First-principles data

PBEsol on HSE06 geometries predicts that the complex formed by magnesium incorporated on the silicon sublattice and phosphorus incorporated on the carbon sublattice in 4H-silicon carbide (4H, charge state +1, spin 1, kk configuration on C and Si sites, near-Cs symmetry) (remark: such values missed their lab check; not corrected for spin contamination; D's sign means little) has an axial ZFS DSS from the spin-spin interaction alone of 1363 MHz and an absolute value of the rhombic ZFS parameter E (spin-spin part) of 425 MHz.